chalcopyrite copper gallium telluride (I$\bar{4}$2d), +0.5% uniaxial deformation along [110] | B1WC | computed bandgap: 1.22 eV; vs measured: unstrained CuGaTe2 (chalcopyrite, I-42d): band gap = 1.23 eV
rhombohedral TiSn$_{2}$S$_{3}$Se$_{3}$ (R3) | HSE06+D3 | computed bandgap: 0.75 eV
FeCo3Si2 (C2/m) | HSE12s | computed bandgap: 0.00 eV
LaZnGeI (R-3m), +3.6% biaxial strain in the (0001) plane | HSE06+D3 | computed bandgap: 0.97 eV
trigonal Hf$_{2}$ZrSn$_{2}$Te$_{10}$ (P$\bar{3}$m1) | rev-vdW-DF2 | computed bandgap: 0.00 eV
rhombohedral W$_{6}$Cu$_{7}$ (R$\bar{3}$m), +1% uniaxial deformation along [1$\bar{1}$00] | PBEsol | computed bandgap: 0.00 eV
V2CoNiSi2 (P-4m2), -0.5% biaxial strain in the (001) plane | optB88-vdW | computed bandgap: 0.00 eV
monoclinic VTaO$_{4}$ (P2/c) | PBEsol | computed bandgap: 0.00 eV
tetragonal RbMg$_{4}$PAs$_{2}$ (P4/mmm) | HSE06 | computed bandgap: 1.91 eV
Sn2Co4CuMn (P4/mmm), +1.5% biaxial strain in the (001) plane, other dimensions held | HSE06 (remark: doubtful: it relaxed to a cell whose proportions differ from the given one's by over 8%) | computed bandgap: 0.00 eV
monoclinic Pb$_{6}$CdSnSe$_{8}$ (P2/m), -1.5% uniaxial deformation along [100] | HSE06 | computed bandgap: 0.39 eV
orthorhombic Ge$_{3}$Si$_{2}$ (Imma) | HSE06 | computed bandgap: 1.04 eV; vs measured: Si0.4Ge0.6 (alloy, amorphous): optical gap = 1.41 eV (film, hydrogenated alloy)
VAg3 (I4/mmm) | HSE06 (remark: not the ground state) | computed bandgap: 0.00 eV
hexagonal Ba$_{2}$PtCoSb$_{2}$ (P$\bar{6}$m2) | HSE06 | computed bandgap: 0.00 eV
Sc2In4Te3S5 (Pm), +1.5% shear strain between [100] and [010] | r²SCAN+D3(BJ) | computed bandgap: 0.00 eV
Au6Sn2Bi3Sb (Amm2), +1.6% uniaxial strain along [001] | HSE06 | computed bandgap: 0.00 eV
CdGd3O (R-3m), -3% uniaxial strain along [0001], other dimensions held | PBEsol | computed bandgap: 0.00 eV
KErO2 (R-3m), +1.6% uniaxial strain along [0001], other dimensions held | r2SCAN | computed bandgap: 2.75 eV
hexagonal cuprous chromite (P6$_{3}$/mmc) | r2SCAN | computed bandgap: 1.71 eV; vs measured: CuCrO2 (R-3m): band gap = 3.2 eV
orthorhombic Mg$_{3}$InTe$_{4}$ (Cmmm) | PBEsol+SOC | computed bandgap: 0.00 eV
trigonal In$_{2}$PAs (P$\bar{3}$m1), ordered P$\bar{3}$m1 structure with 25% unlike-atom pairs | LDA | computed bandgap: 0.00 eV
COS (R3m), at 3 GPa | HSE06+D3 | computed bandgap: 5.63 eV
Cu4Zn3 (Immm), at 7.5 GPa | HSE06 | computed bandgap: 0.00 eV
orthorhombic La$_{2}$Sc$_{6}$SbAs$_{7}$ (Imm2), in the unit cell of Y$_{2}$Sc$_{6}$SbAs$_{7}$ | HSE06 | computed bandgap: 0.00 eV